Computed values

gaseous MnCp2 (name: bis(cyclopentadienyl)manganese) was studied in B2GP-PLYP-D3(BJ)//ωB97X-D3(BJ) (remark: not checked against measurements; a ground state's spin is unsure), where its vertical first electron affinity equals 0.87 eV. Within r²SCAN with semicore states, a Ga atom (bonded to 4 O at 1.80 to 1.89 Å) in amorphous In-Ga-Zn-O (In:Ga:Zn = 1:1:2) (defect-free, quenched sample 5) (remark: such values missed their lab check; a learned potential made the glass; the sign means little, as η is near 1) is found to have a nuclear quadrupole coupling constant C_Q of ⁷¹Ga of -16.8 MHz. The reaction Zn(OCH3)* + F* + CH3OH(g) → Zn(OCH3)2* + HF(g) at a top Zn atom (originally bonded to 5 F) on (110) ZnF2 surface (1.65 nm² cell) was studied in rev-vdW-DF2//r²SCAN+rVV10 (remark: not checked against measurements), where its ligand-uptake reaction energy equals 0.09 eV. Within B2GP-PLYP-D3(BJ)//ωB97X-D3(BJ), the gas-phase ion-pair formation e⁻ + Zn(allyl)Me → ZnMe⁺ + allyl⁻ + e⁻ (remark: not checked against measurements) is found to have a 0 K thermochemical limit for the reaction of 9.20 eV. Within r²SCAN-D4/SMD//B3LYP-D4 with no outer waters and a literature proton hydration energy, the loss of H⁺ and H2O from [Fe(NH3)(H2O)5]²⁺ to give [Fe(NH3)(OH)(H2O)3]⁺ in aqueous solution (remark: the same calculation in ωB97M-V/SMD missed its lab check; the method's mean absolute error on like measurements is 4.0 log units) is found to have an ionisation constant pKa at 25 °C of 7.9. gaseous TaF5⁺ (doublet, cation of: tantalum pentafluoride) was studied in ωB97X-D3(BJ), where its shortest central atom–ligand distance d(Ta–F) equals 1.809 angstrom, its longest center-to-ligand Ta–F distance equals 2.568 angstrom, its min ∠F-Ta-F equals 71 degrees and its maximum F-Ta-F angle equals 176 degrees. A surface O atom (bonded to 4 Al; 3.5 Å below the surface's top heavy atom; one of 10 alike) of fluorinated α-Al2O3(1-102), with 8.2 terminal F and 8.2 bridging F per nm² was studied in r²SCAN+rVV10 (remark: the surface is metastable, as it has a lower form), where its length of the shortest oxygen–aluminum bond equals 1.84 angstrom and its longest O-Al bond distance equals 2.16 angstrom. Within rev-vdW-DF2, the solid phase of PbBr2 (chain structure, space group Pnma, 4 formula units per primitive cell) (remark: the crystal's vibrations may need more k-points) is found to have a frequency of the lowest optical mode at the Γ point of 12 1/cm.